Computed values

According to r2SCAN meta-GGA, a random wurtzite Ga0.75In0.25N alloy has an average Bader charge of Ga of 1.66 e, an average Bader charge of In of 1.57 e and an average Bader charge of N of -1.64 e. According to r2SCAN+rVV10//rev-vdW-DF2, Cu(CH3N(CH3)CH2C(CH3)O)(dmap) adsorbed on Al-terminated θ-CuAl2(001) (dmap: 1-dimethylamino-2-propoxide) (remark: the same calculation in rev-vdW-DF2 missed its lab check; a bond is so stretched that an adsorbate may be little more than its pieces; some starts fell apart, so it may be short-lived) has a formation energy referenced to solid Cu and gas-phase CH4, H2O, NH3 and H2 of 7.00 eV.